With DFT-PBEsol, we obtain for the (11-20) facet of AgNiS2 (silver nickel sulfide) [No. 194] (5.0 Å thick layer) a work function of 5.25 eV.

Calculations on the (010) facet of NbW3Mo6 intermetallic [No. 11] (6.7 Å thick layer) with HSE12s yield a work function of 4.78 eV.